Simulation summary

TlLiTi4O8 (space group F-43m) was studied in r2SCAN meta-GGA, where its D(E) averaged from about 0.4 eV below to about 0.4 eV above EF equals 0.327 states/eV per atom, its spin polarisation near the Fermi level equals 53.38 % and its max. atomic spin moment ms equals 0.437 μB.

Within DFT (PBE), PdSeTe (space group P21/c) (-0.8% strain applied along the [001] axis) is found to have a D(E) averaged from about 0.4 eV below to about 0.4 eV above EF of 0.550 states/eV per atom, an E(ε) − E(0) of 0.243 meV per atom and a uniaxial stress (tension positive) of -0.342 GPa.

Within r2SCAN+rVV10, Hf2Zr2TiS10 (space group R-3m) is found to have a D(E) averaged from about 0.4 eV below to about 0.4 eV above EF of 0.220 states/eV per atom.

Within PBE+SOC, Mo3NbTe8 (space group P-6m2) is found to have a D(E) averaged from about 0.4 eV below to about 0.4 eV above EF of 0.275 states/eV per atom.

CuO3SnZn (space group P4mm) was studied in MS2 (remark: doubtful), where its D(E) averaged from about 0.4 eV below to about 0.4 eV above EF equals 0.235 states/eV per atom.

MoReS3Se (space group P-6m2) (+1% (0001) biaxial strain) was studied in DFT (PBE), where its D(E) averaged from about 0.4 eV below to about 0.4 eV above EF equals 0.428 states/eV per atom.

Within AM05, N2ScTi (space group P3m1) is found to have a D(E) averaged from about 0.4 eV below to about 0.4 eV above EF of 0.271 states/eV per atom.

C5Si7 (space group Cm) was studied in RPBE, where its D(E) averaged from about 0.4 eV below to about 0.4 eV above EF equals 0.096 states/eV per atom.